Simulation summary

Q: What does DFT-PBEsol give for AlLi₂ [C2/m] (remark: without LO-TO splitting)?
A: The highest zone-center phonon is 395 cm-1.

Q: What does hybrid DFT (HSE06) give for PdPtScY [F-43m]?
A: The bulk modulus is 116 GPa.